According to MACE-MPA-0 (machine-learned potential), NaLi₃Mn₂Br₄Cl₄ (space group Pm, no. 6) has a G_H of 9.83 GPa, a Young's modulus E in the Hill approximation of 25.24 GPa, a highest Γ-point phonon frequency of the simulation cell of 320.2 1/cm, a ΔH_mix relative to Li₂MnBr₂Cl₂ (Pmm2) and Na₂MnBr₂Cl₂ (Pmm2) of 0.251 meV per atom, a Voigt-Reuss-Hill Poisson ratio ν_VRH of 0.284 and a polycrystalline longitudinal sound velocity of 3.273 km s⁻¹.

At the SevenNet-0 (machine-learned potential) level, MgAg₂GeO₄ (space group I-4, no. 82) shows a G_H of 9.16 GPa, a Young's modulus E in the Hill approximation of 26.54 GPa, an elastic stiffness c11 of 102.3 GPa, an elastic stiffness c12 of 95.79 GPa, an elastic stiffness c13 of 75.17 GPa and an elastic stiffness c33 of 92.51 GPa.

According to MACE-MPA-0 (machine-learned potential), BaSrUCoO₆ (space group F-43m, no. 216) has a G_H of 12.33 GPa, a Young's modulus E in the Hill approximation of 35.58 GPa, a highest Γ-point phonon frequency of the simulation cell of 728.2 1/cm, a Voigt-Reuss-Hill Poisson ratio ν_VRH of 0.443, a polycrystalline longitudinal sound velocity of 4.171 km s⁻¹ and a transverse acoustic velocity v_T in polycrystalline form of 1.332 km s⁻¹.

According to MEAM (force field), Pt5Ni7 (space group C2/m) has a G_H of 74.98 GPa, a Young's modulus E in the Hill approximation of 202.2 GPa, a Voigt-Reuss-Hill Poisson ratio ν_VRH of 0.348, a polycrystalline longitudinal sound velocity of 4.621 km s⁻¹, a transverse acoustic velocity v_T in polycrystalline form of 2.231 km s⁻¹ and a Debye temperature (elastic) of 319.7 K.

At the DFT-PBEsol level, FrK₂F₃ (space group P-3m1, no. 164) shows a G_H of 14.98 GPa, a Young's modulus E in the Hill approximation of 38.33 GPa, an elastic stiffness c11 of 48.43 GPa and an elastic stiffness c12 of 18.41 GPa.

At the MACE-MPA-0 (machine-learned potential) level, LiFeN (space group Pmn21) shows a G_H of 39.47 GPa, a Young's modulus E in the Hill approximation of 99.15 GPa, a Voigt-Reuss-Hill Poisson ratio ν_VRH of 0.256, a polycrystalline longitudinal sound velocity of 5.320 km s⁻¹, a transverse acoustic velocity v_T in polycrystalline form of 3.047 km s⁻¹ and a Debye temperature (elastic) of 467.8 K.

At the EAM (force field) level, Ag₆Au₂Al (space group Immm, no. 71) shows a G_H of 32.83 GPa, a Young's modulus E in the Hill approximation of 89.94 GPa, a highest Γ-point phonon frequency of the simulation cell of 221.1 1/cm, a ΔH_mix relative to Ag₈Al (I4/mmm) and Au₈Al (I4/mmm) of 0.833 meV per atom, a Voigt-Reuss-Hill Poisson ratio ν_VRH of 0.370 and a polycrystalline longitudinal sound velocity of 3.680 km s⁻¹.

According to PET-OMAD-S (machine-learned potential), Y₂VIr₂Rh (space group C2/m, no. 12) has a G_H of 63.62 GPa, a Young's modulus E in the Hill approximation of 169.1 GPa, a highest Γ-point phonon frequency of the simulation cell of 267.1 1/cm, a ΔH_mix relative to Y₂VIr₃ (R-3m) and Y₂VRh₃ (R-3m) of 0.068 meV per atom, a Voigt-Reuss-Hill Poisson ratio ν_VRH of 0.329 and a polycrystalline longitudinal sound velocity of 4.666 km s⁻¹.